- Cs3NaHg2Cl8 (space group P-3m1): r2SCAN+rVV10 V_zz(Hg) -20.2 ×10²¹ V/m², η_Q(Hg) 0.00
- Ac₂IrHg (space group R3̄m): DFT (r2SCAN) V_zz(Hg) -7.27 ×10²¹ V/m², η_Q(Hg) 0.00, size of the Hg NMR quadrupolar coupling C_Q 68.0 MHz, highest nuclear quadrupole resonance frequency of mercury 34.0 MHz
- CuPd(110) on top of rutile-type TiO₂(100): r2SCAN+rVV10 (remark: this method failed a lab check: a work of adhesion's change between two substrates) work of separation (WoS) 0.93 J m⁻², interfacial work of adhesion (bounded above by 2γ of the metal) 0.93 J m⁻²
- SbAsTe3 (space group C2/m), holes: r2SCAN+SOC (remark: The undoped crystal's own electrons and holes change the coefficient by 10 μV/K or more up to 10¹⁸ per cm³ at 300 K, up to 10¹⁹ at 600 K and up to 10²⁰ at 900 K, and the second set's often at heavier doping and lower temperature too. Those values, of which some even have their sign reversed, hang on the gap, and on giving electrons and holes the same relaxation time. r2SCAN usually makes a gap too narrow. HSE06 gives these bands a gap of 0.35 eV) largest ratio of power factor to scattering time at 900 K 63 ×10¹⁰ W/(m K² s)